Calculations on a Ga atom (bonded to 4 O; 3.45 Å from the defect) at an O vacancy holding two H (charge 0; as two H on metals; the missing O was bonded to 2 In and 1 Zn; nearest metals In at 2.0 Å, Zn at 2.1 Å, In at 2.1 Å, Zn at 3.6 Å and Zn at 3.6 Å) in amorphous InGaZnO4 of low density (5.53 g/cm³) with r2SCAN (remark: such values missed their lab check; a learned potential made the glass) yield a quadrupole coupling C_Q of ⁷¹Ga of 17.5 MHz and a field-gradient asymmetry η of 0.68.
With HSE06 on r2SCAN geometries, we obtain for a Ga atom (bonded to 5 O; 2.94 Å from the defect) at interstitial H (charge -1; as H on metal; nearest metals Ga at 1.5 Å, Ga at 2.9 Å, Ga at 2.9 Å, Ga at 3.0 Å and Ga at 3.3 Å) in amorphous Ga2O3 (remark: such values missed their lab check; a learned potential made the glass; usually not the lowest form at this charge; the sign means little, as η is near 1) a quadrupole coupling C_Q of ⁷¹Ga of -12.7 MHz.